crystal	space group	method	result
TaI4Br	C2/c	r2SCAN+D4	lattice energy 81.6 kJ/mol
tetragonal NbO4Rh	I41md	DFT-PBE	volume 11 Å³/atom
Mg2ZnN2	I4/mmm	DFT-PBE	volume 12 Å³/atom
rhombohedral RhSb3V2	R-3c	DFT-r2SCAN	largest atomic moment 2.05 μB; magnetisation 0.44 T; size of the spin polarisation at Fermi level 10 %; lead of parallel spins over the best other order 4 meV per magnetic atom
La3Os2O10	C2/m	DFT-r2SCAN	formation energy -2.5 eV/atom
monoclinic F4Li2Mn	C2/m	a learned potential, which relaxed it where DFT didn't	volume, as a learned potential alone relaxes it 10.62 Å³ per atom; formation energy, as a learned potential alone relaxes it -3.091 eV per atom; energy above rivals, as a learned potential alone relaxes it 30 meV per atom
tetragonal B2Nb5Si	I4/mcm	DFT-r2SCAN	density 7.52 g/cm³; energy above competing phases -25 meV/atom; cohesive energy 6.88 eV/atom; states at Fermi level 0.37 per eV per atom
LiV2F6	P321	r2SCAN+U	magnetic moment 0.6 μB/atom